Simulation summary

r2SCAN+rVV10 with HSE06 band edges gives orthorhombic ruthenium diantimonide (101) on a rock-salt magnesium oxide (100) substrate a valence band offset ΔEv (positive if lower in MgO) of 3.16 eV and a conduction band offset ΔEc (positive if lower in MgO) of -3.01 eV.
r2SCAN+rVV10 with HSE06 band edges gives orthorhombic Na₂PtO₂ (001) on a monoclinic titanium trisulfide (001) substrate, fit 2 a valence band offset ΔEv (positive if lower in TiS₃) of -0.109 eV and a conduction band offset ΔEc (positive if lower in TiS₃) of 1.99 eV.